Computed values

Compound  Case  Functional  Remark  N-H bond distance [angstrom]  N-C bond distance [angstrom]  N-Si bond distance [angstrom]  H···O hydrogen-bond length (as donor) [angstrom]  Height relative to the topmost heavy atom of the surface before adsorption [angstrom]
α-quartz-type SiO2(10-10) with a vicinal silanol density of 7.6 per nm²  N atom (in C5H16NSi, which has no bond to the surface; bonded to H, 2 C and Si; donating an H bond to O) of reacted SiMe3(NMe2) (turned into C5H16NSi (with H from the slab, with no bond to the surface)), surface coverage 0.76 nm⁻²  r2SCAN+rVV10  other products may be lower  1.13  1.48  1.83  1.39  2.0